First-principles data

monoclinic CoNiB₂ in P2₁/m, no. 11, (100) face, 3.7 Å film / DFT (PBE) / computed bandgap: 0.00 eV
tetragonal NbNiAl₂ in I-4m2, no. 119 / DFT (PBE) / average DOS within approximately ±0.4 eV of the Fermi level: 0.810 states/eV per atom
hexagonal copper indium sulfide in P6₃/mmc, no. 194, (11-20) face, 7.9 Å film / DFT-LDA (remark: doubtful: it includes the strain energy of another functional's geometry) / surface energy per unit area: 0.60 J/m^2
ferroelectric sodium nitrite, (110) face, 15.2 Å film / revTPSS / ionisation energy: 5.73 eV
SnC in P3m1, N substituting for C (site 1 of 3), 8.33% N / DFT (PBEsol) / average DOS within approximately ±0.4 eV of the Fermi level: 0.146 states/eV per atom
AuCdSn8 in C222, (010) surface, 11.8 Å film / DFT-LDA (remark: doubtful) / average DOS within approximately ±0.2 eV of the Fermi level: 0.428 states/eV per atom
rhombohedral InAlO₃ in R3m, no. 160 / DFT (PBE) / conduction-band effective mass: 0.26 m0
CaMnBi2 in P4/nmm, (100) surface, 6.8 Å film / DFT (PBE) (remark: not the ground state) / net magnetic moment μ: 0.62 Bohr magnetons per atom